DFT results

Q: What does r2SCAN+D3(BJ) give for La4Se3SCl4 (No. 6)?
A: The mean electronic relative permittivity is 6.146 and the long-wavelength refractive index (mean over directions) is 2.479.

Q: What does r2SCAN+D3(BJ) give for ZrVInC (zirconium vanadium indium carbide) (No. 164)?
A: The formation energy is -0.6 eV/atom.

Task: estimate the TASK result for SnCl2 (stannous chloride) (No. 12) (+2.4% biaxial (100) strain at constant perpendicular cell length).
Answer: calculated band gap 3.2 eV
As measured, unstrained SnCl2 (Pnma) has a band gap of 3.9 eV.

Q: What does HSE give for niggliite (PtSn) (-0.8% biaxial strain parallel to (11-20))?
A: The calculated band gap is 0.0 eV.
When unstrained PtSn (B8_1, P63/mmc) is measured, the band gap is 0 eV (a metal, no gap).